1. Hf3ZrNb2N6 (space group P3m1), neutral Nb vacancy (site 1 of 2), 36-atom cell: DFT (PBE) average displacement of first-nearest-neighbor atoms away from the defect site 0.019 angstrom, largest displacement of a host atom 0.090 angstrom
2. TaNb2VO10 (space group P-4), neutral V-on-Nb antisite, 28-atom cell: DFT (PBEsol) average displacement of first-nearest-neighbor atoms away from the defect site -0.096 angstrom, largest displacement of a host atom 0.229 angstrom
3. ordered Ta3Sn0.5Ge0.5 (space group No. 200), Ta(Sn)^×, 32-atom host supercell: DFT (PBEsol) average displacement of first-nearest-neighbor atoms away from the defect site -0.029 angstrom, largest displacement of a host atom 0.029 angstrom
4. 6R-calcium disilicide, V(Si)^× (site 2 of 2), 24-atom host supercell: r2SCAN meta-GGA average displacement of first-nearest-neighbor atoms away from the defect site 0.072 angstrom, largest displacement of a host atom 0.147 angstrom